Simulation summary

crystal	symmetry	system	theory	remark	result
Au2InAg2Sb	P-4m2	-	r²SCAN	-	ρ_0λ along c 19.32 10⁻¹⁶ Ω m²
infinite-layer SrCuO₂	P4/mmm	+1.2% uniaxial strain along [110]	HSE	-	density of states N(E) averaged over approximately E_F ± 0.2 eV 0.141 states/eV per atom
tetragonal MgFeNi₂C	P4/mmm	-0.5% uniaxial strain along [100]	MACE-MPA-0 (machine-learned potential)	-	strain energy E_s 0.210 meV atom⁻¹; stress along the uniaxial loading direction (positive for tension) -1.230 GPa
orthorhombic ZrRhNiCu	Pmmm	+4.5% uniaxial strain along [001], other dimensions held	GGA-PBEsol	without LO-TO splitting	ω_max(Γ) 214 cm^-1
tetragonal WAl	P4/nmm	-	GW (G0W0 from PBEsol)	-	density of states N(E) averaged over approximately E_F ± 0.2 eV 0.448 states/eV per atom; avg. Fermi velocity v_F 4.765 10⁵ m/s
FrPtH2	Cmcm	-	PBEsol+SOC	doubtful: the k-mesh, or the interpolation on it, may be too coarse	density of states N(E) averaged over approximately E_F ± 0.2 eV 0.167 states/eV per atom
ScBiO3	R-3	at 2 GPa	GGA-PBEsol	-	frequency of the lowest Γ-point optical mode (negative values denote imaginary frequencies) 102.0 cm^-1; ⟨ε_∞⟩ 6.210; static refractive index n(0) averaged over directions 2.492; birefringence Δn (n_e − n_o) -0.021
MnP-type palladium monosilicide	-	-1.2% biaxial strain in the (100) plane	r2SCAN-L	doubtful	strain energy E_s 3.346 meV atom⁻¹